DFT results

crystal  space group  system  method  remark  result
Ba2SeH2  No. 164  lattice parameters set to Sr2SeH2 values  PBE0-1/3  -  calculated electronic band gap 4.0 eV
Cu2CdGeSe3Te  No. 8  -  r²SCANh  -  calculated electronic band gap 0.7 eV
indium aluminum sulfide InAlS3  No. 160  +0.75% biaxial strain parallel to (0001)  M08-SO  -  calculated electronic band gap 5.0 eV
Hf-Ni-Cu-In compound HfNiCuIn  No. 216  (001) plane strained biaxially by -3%, remaining dimensions unchanged  r2SCAN  without LO-TO splitting  highest phonon wavenumber at q = 0 (without LO–TO splitting) 209 cm-1
MgCu2GeTe4  No. 121  at 6 GPa  HISS  -  volume per atom 26 Å3/atom
tin germanide SnGe5  No. 44  +3% biaxial strain parallel to (010)  r2SCAN  -  volume per atom 26 Å3/atom
RbNa2SbSeS3  No. 8  lattice parameters set to CsNa2SbSeS3 values  HSE06  -  calculated direct band gap 3.217 eV
PtCoZnGa  F-43m  -  AM05  not the ground state  net magnetic moment μ 0.1 μ_B/atom
sodium rhodium telluride NaRhTe2  No. 166  -  r2SCAN  -  hole effective mass (harmonic mean over directions) 0.622 mₑ
Ti3In  Pm-3m  -  PET-OMAD-S (machine-learned potential)  -  volume per atom 17 Å3/atom
titanium vanadium nitride TiVN  No. 156  -  r2SCAN  -  resistivity ρ at 300 K 38 micro-ohm cm
zinc-blende InSb  -  uniaxial strain ∥ [110]: +2%  LDA  -  strain-induced change in total energy 2.316 meV atom⁻¹; uniaxial stress (+ tensile, − compressive) 1.140 GPa
La-Pd-Ni compound LaPdNi4  No. 65  -  MACE-MPA-0 (machine-learned potential)  -  volume per atom 15 Å3/atom
Ba3TiS4O  No. 160  -  r2SCAN  doubtful  hole effective mass (harmonic mean over directions) 1.418 mₑ
copper indium gallium telluride Cu2InGaTe4  No. 121  -  N12  -  heat of formation -0.2 eV/atom
Sr2Ca2As2S  No. 139  -  r2SCAN  -  lowest q = 0 optical phonon frequency ν_opt (minus sign if imaginary) -28.44 cm-1